{"formula": "α-Al2O3", "sg": "#167", "case": "N_{O}–Cu_{i} complex, charge +2, spin 1, about C1 symmetry, nucleus: Cu with 5 O at 1.93 to 2.01 Å, 1 N at 1.94 Å and 2 Al at 2.26 to 2.28 Å, part of the defect and with the most spin", "xc": "HSE06", "remark": "transition-metal guests' couplings missed their lab check; much of the isotropic part may be the PAW potential's error; the orbital term is left out, and may be large", "smallest-magnitude principal value of the ⁶³Cu hyperfine tensor [MHz]": -171, "middle-magnitude principal ⁶³Cu HFCC [MHz]": -186, "⁶³Cu principal hyperfine coupling constant (largest in magnitude) [MHz]": -329, "core spin-polarization contribution to A_iso(⁶³Cu) [MHz]": -129}